HSEsol predicts that tetragonal silicon(IV) sulfide (-1.5% uniaxial strain along [001]) has a calculated smallest direct gap of 4.231 eV.

PBEsol gives In3P2Sb in I-4m2 a formation energy of -0.12 eV per atom.

LDA predicts that Na2Cu2TiTe4 in C2/m (remark: doubtful: it includes the strain energy of another functional's geometry) has a formation energy of -0.53 eV per atom.

HSE06 gives V2CO in R3m (remark: doubtful: it includes the strain energy of another functional's geometry) a formation energy of -1.22 eV per atom.

r2SCAN gives TaWS2Te2 in P3m1 (remark: doubtful: it includes the strain energy of another functional's geometry) a formation energy of -0.57 eV per atom.

MACE-MPA-0 (machine-learned potential) gives CuAgSn2N2O2 in Pm a volume of 18.0 Å³ per atom.

CHGNet 0.3.0 (machine-learned potential) predicts that SnGeSi6 in Pm (+2.25% shear strain between [100] and [001]) has an energy relative to the unstrained cell of 0.372 meV/atom and a shear stress of 0.254 GPa.

MS1 gives ZrAl2Ge in I4/mmm a formation energy of -0.51 eV per atom.